{"formula": "ScZr5N4", "sg": "C2/m, monoclinic", "xc": "r2SCAN meta-GGA", "B0 [GPa]": 180}
{"formula": "Na7Ti16O32", "sg": "I-42m", "xc": "r2SCAN meta-GGA", "B0 [GPa]": 143}
{"formula": "LaGa2Al2", "sg": "I4/mmm", "xc": "r2SCAN meta-GGA", "B0 [GPa]": 78}
{"formula": "ZnPbSb2", "sg": "I-42d", "xc": "r2SCAN+rVV10", "B0 [GPa]": 45}